{"formula": "Sn2C3Si3", "sg": "R3m, no. 160", "xc": "DFT-LDA", "density of electronic states g(E) within roughly 0.2 eV on either side of the Fermi level [states/eV per atom]": 0.229}
{"formula": "C54 titanium disilicide", "case": "biaxially strained by +0.8% in the (100) plane", "xc": "r2SCAN+rVV10", "density of electronic states g(E) within roughly 0.2 eV on either side of the Fermi level [states/eV per atom]": 0.349, "strain energy per atom [meV atom⁻¹]": 1.935, "average in-plane stress (tensile positive) [GPa]": 3.010}